Simulation summary

| Formula | Case | Theory | Remark | Result |
|---|---|---|---|---|
| the reaction HfBr4* → HfBr3* + Br* on Si-terminated HfSi(210) (axes b < c < a) | - | optB88-vdW//rev-vdW-DF2 | this method puts whole depositions too far uphill | reaction energy E_rxn, non-interacting separate adsorbates -0.05 eV |
| low-cristobalite SiO₂(101) with 4.9 single silanol groups per square nanometre | reaction O-Co(C5H5)* + MeOH → O-Co(OMe)* + CpH (co-reactant's ligand exchange; following O-H* + CoCp2 → O-Co(C5H5)* + CpH; the grafted Co is bonded to one O and one OH of the surface), 1.63 nm² supercell | HSE06-D3(BJ)//r²SCAN+rVV10 | not checked against measurements; the reference surface isn't in its lowest form; the reference surface relaxed to a lower form | reaction energy with both reactants and products at infinite separation 0.48 eV; E(adsorbed products) − E(separated reactants), before desorption -0.41 eV; product desorption energy 0.88 eV |
| the reaction SiH3CH3* → CH3* + SiH3* on W(110) | - | rev-vdW-DF2 | not checked against measurements | reaction energy E_rxn, non-interacting separate adsorbates 0.02 eV |
| the reaction Mo(NH2)(CO)4* → Mo(NH)(CO)4* + H* on Mo/N-terminated β-Mo2N(001) | - | rev-vdW-DF2 | this method puts whole depositions too far uphill; a ligand is bound by another atom than usual | reaction energy E_rxn, non-interacting separate adsorbates 0.28 eV |